| formula | system | functional | remark | reaction energy for filling the oxygen vacancy with ½N2 (charge state 0 → -1, Fermi level at the CBM, negative if favorable) [eV] | reaction energy for filling the oxygen vacancy with ½N2 (charge state +2 → -1, Fermi level at the CBM, negative if favorable) [eV] |
|---|---|---|---|---|---|
| N_O in a-InGaZnO4 (cooling rate 3 K/ps) | in place of an O atom that had three In nearest neighbors at 2.06, 2.09 and 2.10 Å | HSE06 | a learned potential made the glass; not checked against measurements, and a related check on crystals missed; one site in one model | 0.89 | 0.08 |